Calculated properties

- Si in Fd-3m, Ir on Si's site at the 90° Shockley partial, Burgers vector 1/6⟨112⟩, line along ⟨110⟩, glide plane (111), core structure: glide set, with the double-period reconstruction, one defect per 15.4 Å of line: DFT (r2SCAN) (remark: this method missed its lab check) E_b to the dislocation (E_b > 0 attractive), E_F − E_VBM = 0.07 eV 0.10 eV, E_b to the dislocation (E_b > 0 attractive), E_F − E_VBM = 0.59 eV 0.93 eV
- cubic tantalum metal in Im-3m, Sc on Ta's site at the 1/2⟨111⟩ 71° mixed dislocation, b = 1/2⟨111⟩, ξ ∥ ⟨111⟩, (110) glide plane, defect repeated periodically every 8.5 Å along the line: RPBE on PBEsol geometries (remark: the same calculation in r2SCAN missed its lab check) dislocation binding energy E_b (E_b > 0 means attraction) 0.57 eV
- hexagonal silicon carbide in P6_3mc, O on C's site at the C core of the basal 90° Shockley partial, 4H polytype, Burgers vector 1/3⟨1-100⟩, line along ⟨11-20⟩, glide plane (0001), core structure: glide set, with the single-period reconstruction, one defect per 12.3 Å of line: HSE06 on r²SCAN geometries (remark: the same calculation in r2SCAN missed its lab check in Si; the clean core has a lower form, which was corrected for) binding energy to the dislocation (positive = attractive) for a mid-gap Fermi level, charge state 0 at the core and +2 in the bulk 2.99 eV, dislocation binding energy of the defect with charge 0, positive if attractive 4.30 eV
- cubic aluminum arsenide in F-43m, Zn on Al's site at the As core of the 30° Shockley partial, Burgers vector 1/6⟨112⟩, line along ⟨110⟩, glide plane (111), core structure: glide set, with its core atoms paired along the line, one defect per 16.1 Å of line: HSE06 on r²SCAN geometries (remark: the same calculation in r2SCAN missed its lab check in Si; includes the potential of a charged line, which depends on the cell) dislocation binding energy of the defect with charge -1, positive if attractive 0.41 eV
- cubic gallium(III) arsenide in F-43m, Te on As's site at the As core of the perfect 60° dislocation, Burgers vector 1/2⟨110⟩, line along ⟨110⟩, glide plane (111), core structure: glide set, with a 5/7 ring and a single period, one defect per 16.0 Å of line: dielectric-dependent r²SCAN hybrid on r²SCAN geometries (remark: the same calculation in r2SCAN missed its lab check in Si; includes the potential of a charged line, which depends on the cell) dislocation binding energy of the defect with charge +1, positive if attractive 0.37 eV
- cubic gallium antimonide in F-43m, Mg on Ga's site at the Ga core of the 30° Shockley partial, Burgers vector 1/6⟨112⟩, line along ⟨110⟩, glide plane (111), core structure: glide set, with its core atoms paired along the line, one defect per 17.3 Å of line: HSE06 on r²SCAN geometries (remark: the same calculation in r2SCAN missed its lab check in Si; includes the potential of a charged line, which depends on the cell; an electronic state is unsure) dislocation binding energy of the defect with charge -1, positive if attractive 0.22 eV
- cubic cadmium telluride in F-43m, interstitial Cu at the Cd core of the Frank partial of interstitial type, partial with b = 1/3⟨111⟩ bounding a (111) stacking fault, ξ ∥ ⟨110⟩, lowest-energy core of those found, 1 defect per 18.5 Å of line length: HSE06 on r²SCAN geometries (remark: the same calculation in r2SCAN missed its lab check in Si; one charge is missing in this method; includes the potential of a charged line, which depends on the cell) E_b to the dislocation (E_b > 0 attractive), E_F − E_VBM = 0.93 eV 0.58 eV, E_b to the dislocation (E_b > 0 attractive), E_F − E_VBM = 1.49 eV 0.58 eV
- hexagonal zinc(II) oxide in P6_3mc, interstitial Na at the threading edge (a-type) dislocation, Burgers vector 1/3⟨11-20⟩, line along [0001], glide plane (1-100), core structure: 8 ring, one defect per 10.4 Å of line: dielectric-dependent r²SCAN hybrid on r²SCAN geometries (remark: the same calculation in r2SCAN missed its lab check in Si; the core shifts or is rebuilt, so it depends on the defects' spacing) dislocation binding energy of the defect with charge +1, positive if attractive 1.91 eV
- Ge in Fd-3m, interstitial Co at the 30° Shockley partial, Burgers vector 1/6⟨112⟩, line along ⟨110⟩, glide plane (111), core structure: glide set, with its core atoms paired along the line, one defect per 16.1 Å of line: HSE06 on r²SCAN geometries (remark: the same calculation in r2SCAN missed its lab check in Si; an electronic state is unsure) dislocation binding energy of the defect with charge +1, positive if attractive 0.23 eV, dislocation binding energy of the defect with charge 0, positive if attractive 0.58 eV
- cubic indium(III) phosphide in F-43m, Ge on In's site at the P core of the perfect 60° dislocation, Burgers vector 1/2⟨110⟩, line along ⟨110⟩, glide plane (111), core structure: glide set, with a 5/7 ring and a single period, one defect per 16.7 Å of line: HSE06 on r²SCAN geometries (remark: the same calculation in r2SCAN missed its lab check in Si; includes the potential of a charged line, which depends on the cell) E_b to the dislocation (E_b > 0 attractive), E_F − E_VBM = 0.81 eV 0.75 eV, E_b to the dislocation (E_b > 0 attractive), E_F − E_VBM = 1.2 eV 0.75 eV
- cubic platinum in Fm-3m, Ni on Pt's site at the 1/2⟨110⟩ 60° dislocation, b = 1/2⟨110⟩, ξ ∥ ⟨110⟩, (111) glide plane, defect repeated periodically every 8.3 Å along the line: DFT (PBEsol) (remark: the same calculation in r2SCAN missed its lab check in other metals) dislocation binding energy E_b (E_b > 0 means attraction) 0.12 eV
- cubic aluminum in Fm-3m, Ge on Al's site at the 1/2⟨110⟩ 60° dislocation, b = 1/2⟨110⟩, ξ ∥ ⟨110⟩, (111) glide plane, defect repeated periodically every 8.5 Å along the line: r²SCAN on PBEsol geometries (remark: this method missed its lab check) dislocation binding energy E_b (E_b > 0 means attraction) 0.18 eV